DFT results

[PBEsol on HSE06 geometries] monoclinic HfO2 in P21/c, W on Hf's site next to a vacancy of O, charge +2, spin 1, on the O site with 3 Hf at a mean 2.08 Å, about C1 symmetry, nucleus: O with 1 W at 2.00 Å and 2 Hf at 2.12 to 2.14 Å, 2.0 Å from the atom with the most spin: a_iso(¹⁷O) = 0.71 MHz, A_dip(¹⁷O) (A∥ = A_iso + 2A_dip) = -3.52 MHz, Voronoi atomic spin population ρ = 0.110 electrons
[r²SCAN on HSE06 geometries] α-quartz SiO2 in #154, Na(i)–Al(Si) pair, charge +1, spin 1/2, about C1 symmetry, nucleus: O with 2 Si at 1.61 to 1.62 Å, 4.97 Å from the atom with the most spin (remark: HSE06, which gave the structure, may spread the hole too far; in a test radical the isotropic part was over 25% off the all-electron value): a_iso(¹⁷O) = -5.76 MHz, A_dip(¹⁷O) (A∥ = A_iso + 2A_dip) = -3.46 MHz
[r²SCAN on HSE06 geometries] hafnon (HfSiO4), N(O)–Al(Si) pair, charge +3, spin 1/2, about C1 symmetry, nucleus: O with 1 Si at 1.63 Å and 2 Hf at 2.11 to 2.33 Å, 2.85 Å from the atom with the most spin (remark: in a test radical the isotropic part was over 25% off the all-electron value): a_iso(¹⁷O) = -4.75 MHz, A_dip(¹⁷O) (A∥ = A_iso + 2A_dip) = -2.06 MHz
[DD-PBE0 on HSE06 geometries] baddeleyite (ZrO2), Pt(Zr), charge +1, spin 1/2, about C1 symmetry, nucleus: O with 1 Pt at 1.93 Å and 2 Zr at 2.34 to 2.38 Å, with the most spin: a_iso(¹⁷O) = -42.1 MHz, A_dip(¹⁷O) (A∥ = A_iso + 2A_dip) = -90.7 MHz, ¹⁷O quadrupole coupling constant = 9.47 MHz, Voronoi atomic spin population ρ = 0.588 electrons
[r²SCAN on HSE06 geometries] HfZrO4 in Pc, Al on Zr's site next to interstitial H, polar orthorhombic phase, Hf and Zr in alternate (001) planes, charge +1, spin 1/2, about C1 symmetry, nucleus: O with 1 Zr at 2.04 Å, 1 Hf at 2.11 Å and 1 O at 2.28 Å, with the most spin (remark: a lower, rearranged state exists; in a test radical the isotropic part was over 25% off the all-electron value): a_iso(¹⁷O) = -74.3 MHz, A_dip(¹⁷O) (A∥ = A_iso + 2A_dip) = -89.7 MHz
[HSE] alpha-Al2O3 in #167, vanadium on the aluminum site, charge 0, spin 1, about C3 symmetry, nucleus: O with 3 Al at 1.84 to 1.97 Å and 1 V at 1.95 Å, 1.95 Å from the atom with the most spin, mean of 3 alike: a_iso(¹⁷O) = 3.34 MHz, A_dip(¹⁷O) (A∥ = A_iso + 2A_dip) = -1.29 MHz, ¹⁷O quadrupole coupling constant = 2.03 MHz, asymmetry parameter η = 0.68, Voronoi atomic spin population ρ = 0.031 electrons, s-projected spin magnetization within the atom's PAW sphere = -0.001 electrons
[HSE] argutite (GeO2), Ga(Ge)–Ga(Ge) pair, charge 0, spin 1, about Cs symmetry, nucleus: O with 2 Ge at 1.86 to 1.87 Å and 1 Ga at 1.94 Å, 2.71 Å from the atom with the most spin, mean of 2 alike: a_iso(¹⁷O) = -1.90 MHz, A_dip(¹⁷O) (A∥ = A_iso + 2A_dip) = -2.35 MHz, ¹⁷O quadrupole coupling constant = 7.27 MHz, asymmetry parameter η = 0.15, Voronoi atomic spin population ρ = 0.031 electrons, s-projected spin magnetization within the atom's PAW sphere = 0.001 electrons
[DD-PBE0 on HSE06 geometries] hexagonal La2O3 in #164, Ge(La), charge -2, spin 1/2, about C1 symmetry, nucleus: O with 1 Ge at 1.94 Å and 3 La at 2.37 to 2.55 Å, 1.94 Å from the atom with the most spin (remark: this charge is never the stable one): a_iso(¹⁷O) = -7.34 MHz, A_dip(¹⁷O) (A∥ = A_iso + 2A_dip) = -10.0 MHz, ¹⁷O quadrupole coupling constant = -2.66 MHz, Voronoi atomic spin population ρ = 0.072 electrons
[HSE] beta-Ga2O3 in C2/m, C on O's site next to Fe on Ga's site, charge +1, spin 2, on the Ga site with 6 O at a mean 2.00 Å and the O site with 3 Ga at a mean 1.87 Å, about Cs symmetry, nucleus: O with 3 Ga at 1.83 to 2.08 Å and 1 Fe at 2.10 Å, 2.1 Å from the atom with the most spin, mean of 2 alike (remark: may be spin-contaminated): a_iso(¹⁷O) = -10.2 MHz, A_dip(¹⁷O) (A∥ = A_iso + 2A_dip) = -2.30 MHz, ¹⁷O quadrupole coupling constant = -2.61 MHz, asymmetry parameter η = 0.22, Voronoi atomic spin population ρ = 0.043 electrons, s-projected spin magnetization within the atom's PAW sphere = 0.005 electrons
[r²SCAN on HSE06 geometries] MgO in #225, V(Mg)–Ga(Mg) pair, charge 0, spin 1/2, about Cs symmetry, nucleus: O with 5 Mg at 2.00 to 2.05 Å, 3.05 Å from the atom with the most spin (remark: HSE06, which gave the structure, may spread the hole too far; in a test radical the isotropic part was over 25% off the all-electron value): a_iso(¹⁷O) = -6.43 MHz, A_dip(¹⁷O) (A∥ = A_iso + 2A_dip) = -9.50 MHz
[PBEsol on HSE06 geometries] rutile SnO2 in #136, Tc(Sn), charge 0, spin 3/2, about D2h symmetry, nucleus: O with 3 Sn at 2.06 to 2.07 Å, 3.81 Å from the atom with the most spin, mean of 4 alike: a_iso(¹⁷O) = -2.94 MHz, A_dip(¹⁷O) (A∥ = A_iso + 2A_dip) = -0.35 MHz, ¹⁷O quadrupole coupling constant = 6.52 MHz, Voronoi atomic spin population ρ = 0.009 electrons